4H-SiC in P63mc, No. 186, Si-site Os, 4H polytype, charge +2, spin 1, on the quasi-cubic site of Si, about C3v symmetry, nucleus: C with 4 Si at 1.88 to 1.92 Å, 3.1 Å from the atom with the most spin / HSE / principal ¹³C hyperfine value (smallest in size): -0.88 MHz / principal ¹³C hyperfine value (middle in size): -2.21 MHz / principal ¹³C hyperfine value (largest in size): -2.21 MHz / core-polarization part of the isotropic ¹³C hyperfine coupling: 0.27 MHz
C in Fd-3m, No. 227, substitutional Na atom, charge -1, spin 1, about C2v symmetry, nucleus: C with 4 C at 1.52 to 1.54 Å, 3.65 Å from the atom with the most spin, mean of 6 alike / HSE / principal ¹³C hyperfine value (smallest in size): 4.08 MHz / principal ¹³C hyperfine value (middle in size): 4.23 MHz / principal ¹³C hyperfine value (largest in size): 6.70 MHz / core-polarization part of the isotropic ¹³C hyperfine coupling: -0.64 MHz